Formula, System, Theory, Remark, Result
an isolated pair of neutral Al and Si atoms, "lowest electronic state found, head-on collision, by centre-of-mass energy", scalar-relativistic ωB97M-V, not checked against measurements, internuclear separation at closest approach for E = 1 eV 1.774 angstrom; internuclear separation at closest approach for E = 3 eV 1.658 angstrom; internuclear separation at closest approach for E = 10 eV 1.435 angstrom; internuclear separation at closest approach for E = 30 eV 1.141 angstrom; internuclear separation at closest approach for E = 100 eV 0.822 angstrom; internuclear separation at closest approach for E = 300 eV 0.600 angstrom
isolated neutral Al–Nb atom pair, "lowest-energy state found, zero impact parameter, as a function of c.m. collision energy", scalar-relativistic CCSD(T), not checked against measurements, internuclear separation at closest approach for E = 30 eV 1.290 angstrom; internuclear separation at closest approach for E = 100 eV 1.010 angstrom; internuclear separation at closest approach for E = 3000 eV 0.3368 angstrom
an isolated pair of neutral Fe and Mo atoms, "lowest electronic state found, head-on collision, by centre-of-mass energy", scalar-relativistic CCSD(T), "not checked against measurements; less sure, as one determinant describes the pair poorly", internuclear separation at closest approach for E = 1 eV 1.674 angstrom; internuclear separation at closest approach for E = 3 eV 1.544 angstrom; internuclear separation at closest approach for E = 10 eV 1.386 angstrom; internuclear separation at closest approach for E = 30 eV 1.213 angstrom; internuclear separation at closest approach for E = 100 eV 0.995 angstrom
isolated neutral O–F atom pair, "lowest-energy state found, zero impact parameter, as a function of c.m. collision energy", scalar-relativistic r2SCAN, not checked against measurements, internuclear separation at closest approach for E = 3000 eV 0.1465 angstrom
an isolated pair of neutral O and Te atoms, "lowest electronic state found, head-on collision, by centre-of-mass energy", scalar-relativistic ωB97M-V, not checked against measurements, internuclear separation at closest approach for E = 1 eV 1.449 angstrom; internuclear separation at closest approach for E = 3 eV 1.404 angstrom; internuclear separation at closest approach for E = 10 eV 1.300 angstrom; internuclear separation at closest approach for E = 30 eV 1.147 angstrom; internuclear separation at closest approach for E = 100 eV 0.926 angstrom; internuclear separation at closest approach for E = 300 eV 0.689 angstrom
isolated neutral He–Fe atom pair, "lowest-energy state found, zero impact parameter, as a function of c.m. collision energy", scalar-relativistic CCSD(T), not checked against measurements, internuclear separation at closest approach for E = 1000 eV 0.2191 angstrom; internuclear separation at closest approach for E = 3000 eV 0.1178 angstrom
an isolated pair of neutral Fe and Sr atoms, "lowest electronic state found, head-on collision, by centre-of-mass energy", scalar-relativistic r2SCAN, not checked against measurements, internuclear separation at closest approach for E = 1 eV 1.888 angstrom; internuclear separation at closest approach for E = 3 eV 1.695 angstrom; internuclear separation at closest approach for E = 10 eV 1.478 angstrom; internuclear separation at closest approach for E = 30 eV 1.255 angstrom; internuclear separation at closest approach for E = 100 eV 1.008 angstrom; internuclear separation at closest approach for E = 300 eV 0.800 angstrom
an isolated pair of neutral Si and Br atoms, "lowest electronic state found, head-on collision, by centre-of-mass energy", scalar-relativistic r2SCAN, not checked against measurements, internuclear separation at closest approach for E = 1000 eV 0.501 angstrom; internuclear separation at closest approach for E = 3000 eV 0.3282 angstrom
isolated neutral S–Cl atom pair, "lowest-energy state found, zero impact parameter, as a function of c.m. collision energy", scalar-relativistic LDA, not checked against measurements, internuclear separation at closest approach for E = 1000 eV 0.4328 angstrom; internuclear separation at closest approach for E = 3000 eV 0.2698 angstrom
isolated neutral Cl–Rb atom pair, "lowest-energy state found, zero impact parameter, as a function of c.m. collision energy", scalar-relativistic PBE0, not checked against measurements, internuclear separation at closest approach for E = 1 eV 1.942 angstrom; internuclear separation at closest approach for E = 3 eV 1.857 angstrom; internuclear separation at closest approach for E = 10 eV 1.663 angstrom; internuclear separation at closest approach for E = 30 eV 1.381 angstrom; internuclear separation at closest approach for E = 100 eV 1.063 angstrom; internuclear separation at closest approach for E = 300 eV 0.788 angstrom
isolated Pt⁰–Pt⁰ atom pair, "lowest-energy state found, zero impact parameter, as a function of c.m. collision energy", scalar-relativistic MP2, "not checked against measurements; lacks spin-orbit coupling, which matters here", internuclear separation at closest approach for E = 1 eV 1.856 angstrom; internuclear separation at closest approach for E = 3 eV 1.799 angstrom; internuclear separation at closest approach for E = 10 eV 1.672 angstrom; internuclear separation at closest approach for E = 30 eV 1.492 angstrom; internuclear separation at closest approach for E = 100 eV 1.252 angstrom
an isolated pair of neutral Nb and Rh atoms, "lowest electronic state found, head-on collision, by centre-of-mass energy", scalar-relativistic r2SCAN, not checked against measurements, internuclear separation at closest approach for E = 1000 eV 0.679 angstrom; internuclear separation at closest approach for E = 3000 eV 0.4811 angstrom
isolated neutral N–Xe atom pair, "lowest-energy state found, zero impact parameter, as a function of c.m. collision energy", scalar-relativistic MP2, not checked against measurements, internuclear separation at closest approach for E = 1 eV 2.373 angstrom; internuclear separation at closest approach for E = 3 eV 1.796 angstrom; internuclear separation at closest approach for E = 10 eV 1.436 angstrom; internuclear separation at closest approach for E = 30 eV 1.195 angstrom; internuclear separation at closest approach for E = 100 eV 0.934 angstrom; internuclear separation at closest approach for E = 300 eV 0.683 angstrom
isolated neutral B–Nb atom pair, "lowest-energy state found, zero impact parameter, as a function of c.m. collision energy", scalar-relativistic PBE0, not checked against measurements, internuclear separation at closest approach for E = 1000 eV 0.3774 angstrom; internuclear separation at closest approach for E = 3000 eV 0.2332 angstrom
isolated neutral Co–La atom pair, "lowest-energy state found, zero impact parameter, as a function of c.m. collision energy", scalar-relativistic LDA, not checked against measurements, internuclear separation at closest approach for E = 1 eV 1.515 angstrom; internuclear separation at closest approach for E = 3 eV 1.480 angstrom; internuclear separation at closest approach for E = 10 eV 1.391 angstrom; internuclear separation at closest approach for E = 30 eV 1.248 angstrom; internuclear separation at closest approach for E = 100 eV 1.044 angstrom; internuclear separation at closest approach for E = 300 eV 0.847 angstrom
isolated neutral P–Re atom pair, "lowest-energy state found, zero impact parameter, as a function of c.m. collision energy", scalar-relativistic Hartree-Fock, "not checked against measurements; lacks spin-orbit coupling, which matters here", internuclear separation at closest approach for E = 1 eV 1.933 angstrom; internuclear separation at closest approach for E = 3 eV 1.789 angstrom; internuclear separation at closest approach for E = 10 eV 1.565 angstrom; internuclear separation at closest approach for E = 30 eV 1.335 angstrom; internuclear separation at closest approach for E = 100 eV 1.055 angstrom; internuclear separation at closest approach for E = 300 eV 0.813 angstrom
isolated neutral Fe–In atom pair, "lowest-energy state found, zero impact parameter, as a function of c.m. collision energy", scalar-relativistic MP2, "not checked against measurements; less sure, as one determinant describes the pair poorly", internuclear separation at closest approach for E = 10 eV 1.624 angstrom
isolated neutral Ni–Hg atom pair, "lowest-energy state found, zero impact parameter, as a function of c.m. collision energy", scalar-relativistic ωB97M-V, not checked against measurements, internuclear separation at closest approach for E = 1000 eV 0.661 angstrom; internuclear separation at closest approach for E = 3000 eV 0.4858 angstrom
isolated Kr⁰–Kr⁰ atom pair, "lowest-energy state found, zero impact parameter, as a function of c.m. collision energy", scalar-relativistic LDA, the same calculation in r2SCAN missed its lab check on noble gases' repulsion below 80 eV, internuclear separation at closest approach for E = 1 eV 2.587 angstrom; internuclear separation at closest approach for E = 3 eV 2.283 angstrom; internuclear separation at closest approach for E = 10 eV 1.911 angstrom; internuclear separation at closest approach for E = 30 eV 1.543 angstrom; internuclear separation at closest approach for E = 100 eV 1.163 angstrom; internuclear separation at closest approach for E = 300 eV 0.872 angstrom
isolated K⁰–K⁰ atom pair, "lowest-energy state found, zero impact parameter, as a function of c.m. collision energy", scalar-relativistic LDA, not checked against measurements, internuclear separation at closest approach for E = 1 eV 2.316 angstrom; internuclear separation at closest approach for E = 3 eV 2.015 angstrom; internuclear separation at closest approach for E = 10 eV 1.671 angstrom; internuclear separation at closest approach for E = 30 eV 1.343 angstrom; internuclear separation at closest approach for E = 100 eV 0.980 angstrom; internuclear separation at closest approach for E = 300 eV 0.724 angstrom
isolated neutral Na–Au atom pair, "lowest-energy state found, zero impact parameter, as a function of c.m. collision energy", scalar-relativistic r2SCAN, not checked against measurements, internuclear separation at closest approach for E = 1000 eV 0.544 angstrom; internuclear separation at closest approach for E = 3000 eV 0.3737 angstrom
isolated neutral K–Rb atom pair, "lowest-energy state found, zero impact parameter, as a function of c.m. collision energy", scalar-relativistic ωB97M-V, not checked against measurements, internuclear separation at closest approach for E = 1 eV 2.511 angstrom; internuclear separation at closest approach for E = 3 eV 2.184 angstrom; internuclear separation at closest approach for E = 10 eV 1.813 angstrom; internuclear separation at closest approach for E = 30 eV 1.469 angstrom; internuclear separation at closest approach for E = 100 eV 1.101 angstrom; internuclear separation at closest approach for E = 300 eV 0.812 angstrom
isolated neutral Ta–W atom pair, "lowest-energy state found, zero impact parameter, as a function of c.m. collision energy", scalar-relativistic ωB97M-V, "not checked against measurements; lacks spin-orbit coupling, which matters here", internuclear separation at closest approach for E = 1 eV 1.757 angstrom; internuclear separation at closest approach for E = 3 eV 1.693 angstrom; internuclear separation at closest approach for E = 10 eV 1.564 angstrom; internuclear separation at closest approach for E = 30 eV 1.400 angstrom; internuclear separation at closest approach for E = 100 eV 1.182 angstrom
isolated neutral As–Sr atom pair, "lowest-energy state found, zero impact parameter, as a function of c.m. collision energy", scalar-relativistic ωB97M-V, not checked against measurements, internuclear separation at closest approach for E = 1000 eV 0.617 angstrom; internuclear separation at closest approach for E = 3000 eV 0.4337 angstrom